Computed values

AlAs, B_As, neutral, 2 unpaired electrons | r2SCAN (remark: rough, as its electronic state depends on the k-points) | distance between B and its nearest Al neighbour 2.12 angstrom | boron–aluminum separation for the 2nd through 4th closest neighboring aluminum atoms 2.20 angstrom